- hydroxylated monoclinic HfO2(-111), with 2.3 terminal OH, 2.3 bridging OH and 2.3 H2O per nm², recoil ejection of H from the surface, kick along the outward normal to the H atom, which has 1 H-O bond to the surface and is outermost, 1.31 nm² cell at 0 K: r2SCAN molecular dynamics (remark: not checked against measurements) threshold recoil energy 5.81 eV, ratio of the threshold recoil energy to the frozen-atom removal energy 1.14
- (2×1)-reconstructed Si(100) carrying one F on every dimer atom, etch step (*Si)2(*SiF)SiF + Br(g) → (*Si)2SiBrF + *SiF• (Br• breaking the Si-Si dimer bond), simulation cell with a 1.18 nm² cross-section parallel to the surface: rev-vdW-DF2//r2SCAN+rVV10 (remark: not checked against measurements; without the halogen atom's spin-orbit coupling) reaction energy (from the separated reactants to the product) -1.67 eV
- GaAlSb2 [P-4m2], Sn on Al's site, an ordered alloy, with the pure elements as reservoirs: HSE06 (remark: not checked against measurements) formation energy with Fermi level in mid gap 0.85 eV, most stable charge with Fermi level in mid gap 1 e, formation energy with Fermi level at valence band top (charge +1) 0.31 eV
- hydrogen-terminated germanium (111) with one Ge-H bond per top-layer atom, etch step (*Ge)GeH2F → *GeH + GeHF(g) (GeHF leaving), computational cell spanning 1.25 nm² in the surface plane: transition-state theory on rev-vdW-DF2//r2SCAN+rVV10 (remark: r2SCAN+rVV10 missed its lab check on barriers; the products lie above the transition state) log10 of the rate constant of crossing the barrier in s⁻¹ (25 °C) -10.7, log10 of the rate constant of crossing the barrier in s⁻¹ (250 °C) -0.5, log10 of the rate constant of crossing the barrier in s⁻¹ (600 °C) 4.9